Simulation summary

Task: estimate the harmonic transition-state theory on rev-vdW-DF2 result for Al(CH3)Cl* → Al(CH3)* + Cl* on the Al-terminated θ-CuAl2(001) surface (remark: this method missed its lab check on barriers).
Answer: lg(k_fwd/s⁻¹) at 200 °C 8.7, lg(k_fwd/s⁻¹) at 300 °C 9.4, lg(k_fwd/s⁻¹) at 400 °C 10.0 and log10 of the site-normalized backward rate constant in s⁻¹ at unit coverages, 300 °C 10.6

Task: estimate the harmonic transition-state theory on optB88-vdW//rev-vdW-DF2 result for the dissociation of adsorbed Al(CH3)F into adsorbed Al(CH3) and F on the Al/Ir-terminated IrAl(110) surface (remark: the same calculation in rev-vdW-DF2 missed its lab check on barriers).
Answer: lg(k_fwd/s⁻¹) at 200 °C 4.2, lg(k_fwd/s⁻¹) at 300 °C 5.8, lg(k_fwd/s⁻¹) at 400 °C 6.9 and log10 of the site-normalized backward rate constant in s⁻¹ at unit coverages, 300 °C 11.9

Task: estimate the harmonic transition-state theory on optB88-vdW//rev-vdW-DF2 result for bond cleavage in Mo(NH2)F2* yielding Mo(NH)F2* and H* on the Mo/N-terminated (001) facet of β-phase Mo2N (remark: the same calculation in rev-vdW-DF2 missed its lab check on barriers).
Answer: lg(k_fwd/s⁻¹) at 200 °C 2.5, lg(k_fwd/s⁻¹) at 300 °C 4.4, lg(k_fwd/s⁻¹) at 400 °C 5.7 and log10 of the site-normalized backward rate constant in s⁻¹ at unit coverages, 300 °C 2.0

Q: What does harmonic transition-state theory on r2SCAN+rVV10//rev-vdW-DF2 give for the reaction RuCl2* + H* → RuCl* + HCl* on Ru(0001) (remark: the same calculation in rev-vdW-DF2 missed its lab check on barriers; only an estimate, as no saddle converged)?
A: The log10 of the forward rate constant in s⁻¹ at 200 °C, per site at unit coverages is -7.0, the log10 of the forward rate constant in s⁻¹ at 300 °C, per site at unit coverages is -3.1, the log10 of the forward rate constant in s⁻¹ at 400 °C, per site at unit coverages is -0.4 and the log10 of the site-normalized backward rate constant in s⁻¹ at unit coverages, 300 °C is 11.6.

Q: What does harmonic transition-state theory on rev-vdW-DF2 give for the reaction SiClOH* → OH* + SiCl* on Mo/Si-terminated tetragonal MoSi2(110) (remark: this method missed its lab check on barriers)?
A: The lg(k_fwd/s⁻¹) at 200 °C is 3.0, the lg(k_fwd/s⁻¹) at 300 °C is 4.5, the lg(k_fwd/s⁻¹) at 400 °C is 5.6 and the log10 of the site-normalized backward rate constant in s⁻¹ at unit coverages, 300 °C is 6.5.

Q: What does harmonic transition-state theory on rev-vdW-DF2 give for the reaction Al(dmap)(CH3)2* → Al(dmap)(CH3)* + CH3* on Al/Ni-terminated NiAl(110) (dmap: 1-dimethylamino-2-propoxide) (remark: this method missed its lab check on barriers)?
A: The lg(k_fwd/s⁻¹) at 200 °C is 7.3, the lg(k_fwd/s⁻¹) at 300 °C is 8.1, the lg(k_fwd/s⁻¹) at 400 °C is 8.6, the log10 of the site-normalized backward rate constant in s⁻¹ at unit coverages, 300 °C is 7.7 and the log10 of the reaction probability per incident gas molecule at 300 °C is 0.0.

Task: estimate the harmonic transition-state theory on rev-vdW-DF2 result for CN* → C* + N* on Ni/Si-terminated NiSi(111) (remark: this method missed its lab check on barriers).
Answer: lg(k_fwd/s⁻¹) at 200 °C -2.1, lg(k_fwd/s⁻¹) at 300 °C 0.2 and lg(k_fwd/s⁻¹) at 400 °C 1.8

Q: What does harmonic transition-state theory on rev-vdW-DF2 give for the Al(CH3)3I* + TiI3* → Al(CH3)2I* + Ti(CH3)I3* step on the (110) surface of Al3Ti with Al termination (remark: this method missed its lab check on barriers; only an estimate, as no saddle converged)?
A: The log10 of the forward rate constant in s⁻¹ at 200 °C, per site at unit coverages is 7.3, the log10 of the forward rate constant in s⁻¹ at 300 °C, per site at unit coverages is 8.2 and the log10 of the forward rate constant in s⁻¹ at 400 °C, per site at unit coverages is 8.8.

Task: estimate the harmonic transition-state theory on RPBE//rev-vdW-DF2 result for the reaction Ti(N(CH3)2)3(Cp)* + H* → Ti(N(CH3)2)2(Cp)* + HN(CH3)2* on Al-terminated γ-TiAl(110) (remark: only an estimate, as no saddle converged).
Answer: log10 of the forward rate constant in s⁻¹ at 200 °C, per site at unit coverages -6.8, log10 of the forward rate constant in s⁻¹ at 300 °C, per site at unit coverages -3.5, log10 of the forward rate constant in s⁻¹ at 400 °C, per site at unit coverages -1.2 and log10 of the site-normalized backward rate constant in s⁻¹ at unit coverages, 300 °C -9.8

Q: What does harmonic transition-state theory on r2SCAN+rVV10//rev-vdW-DF2 give for the reaction Hacac* → acac* + H* on Ru/Si-terminated CsCl-type RuSi(110) (Hacac: acetylacetone (enol), acac: acetylacetonate) (remark: the same calculation in rev-vdW-DF2 missed its lab check on barriers)?
A: The lg(k_fwd/s⁻¹) at 200 °C is 8.8, the lg(k_fwd/s⁻¹) at 300 °C is 9.8, the lg(k_fwd/s⁻¹) at 400 °C is 10.6, the log10 of the site-normalized backward rate constant in s⁻¹ at unit coverages, 300 °C is 6.1 and the log10 of the reaction probability per incident gas molecule at 300 °C is -1.9.

Q: What does harmonic transition-state theory on optB88-vdW//rev-vdW-DF2 give for the elementary step SiHBr* + * → SiH* + Br* on NbSi2(10-12) with Si termination (remark: the same calculation in rev-vdW-DF2 missed its lab check on barriers; an earlier saddle may be higher)?
A: The lg(k_fwd/s⁻¹) at 200 °C is 8.7, the lg(k_fwd/s⁻¹) at 300 °C is 9.4, the lg(k_fwd/s⁻¹) at 400 °C is 9.9 and the log10 of the site-normalized backward rate constant in s⁻¹ at unit coverages, 300 °C is 4.3.

Task: estimate the harmonic transition-state theory on r2SCAN+rVV10//rev-vdW-DF2 result for CH3NH2* → CH2NH2* + H* on the Si-terminated tetragonal WSi2(112) surface (remark: the same calculation in rev-vdW-DF2 missed its lab check on barriers).
Answer: lg(k_fwd/s⁻¹) at 200 °C -4.7, lg(k_fwd/s⁻¹) at 300 °C -1.5, lg(k_fwd/s⁻¹) at 400 °C 0.7, log10 of the site-normalized backward rate constant in s⁻¹ at unit coverages, 300 °C -2.1 and log10 of the reaction probability per incident gas molecule at 300 °C -6.2

Q: What does harmonic transition-state theory on rev-vdW-DF2 give for H loss from CH3CH* to give CH2CH* and H* on Si-terminated C49-TiSi2(021) (a axis shortest, b axis longest) (remark: this method missed its lab check on barriers)?
A: The lg(k_fwd/s⁻¹) at 200 °C is 7.6, the lg(k_fwd/s⁻¹) at 300 °C is 8.4, the lg(k_fwd/s⁻¹) at 400 °C is 9.0 and the log10 of the site-normalized backward rate constant in s⁻¹ at unit coverages, 300 °C is 6.5.

Task: estimate the harmonic transition-state theory on r2SCAN+rVV10//rev-vdW-DF2 result for the reaction CCO* → CO* + C* on Ir(111) precovered with 3.9 CO per nm² (1.03 nm² cell) (remark: the same calculation in rev-vdW-DF2 missed its lab check on clean surfaces' barriers).
Answer: lg(k_fwd/s⁻¹) at 200 °C 7.1, lg(k_fwd/s⁻¹) at 300 °C 8.1, lg(k_fwd/s⁻¹) at 400 °C 8.8 and log10 of the site-normalized backward rate constant in s⁻¹ at unit coverages, 300 °C 1.6

Q: What does harmonic transition-state theory on RPBE//rev-vdW-DF2 give for the surface reaction Ti(NH)Cl2* + H* ⟶ Ti(NH)Cl* + HCl* on the N/Ti-terminated TiN(100) slab (remark: the path may rise further; a much lower path may exist; only an estimate, as no saddle converged; a reactant or product has no intact minimum)?
A: The log10 of the forward rate constant in s⁻¹ at 200 °C, per site at unit coverages is -17.7, the log10 of the forward rate constant in s⁻¹ at 300 °C, per site at unit coverages is -12.5 and the log10 of the forward rate constant in s⁻¹ at 400 °C, per site at unit coverages is -8.9.

Q: What does harmonic transition-state theory on rev-vdW-DF2 give for the elementary step CH3CH* → CH3* + CH* over silicon-terminated ZrSi2(021) indexed with c < a < b (remark: this method missed its lab check on barriers)?
A: The lg(k_fwd/s⁻¹) at 200 °C is -6.5, the lg(k_fwd/s⁻¹) at 300 °C is -3.1, the lg(k_fwd/s⁻¹) at 400 °C is -0.7 and the log10 of the site-normalized backward rate constant in s⁻¹ at unit coverages, 300 °C is -11.0.